Compound & Space group & Functional & Result \\
\hline
cubic MgTiCu$_2$ & Fm$\bar{3}$m & r²SCAN & absorption of a small sphere in water (400 to 700 nm) 20 μm²/μm³; absorption of a small sphere in water (700 to 1350 nm) 6.7 μm²/μm³ \\
orthorhombic LiIrB & Fddd & r²SCAN & resistivity times mean free path along worst axis 76.5 ×10⁻¹⁶ Ω m² \\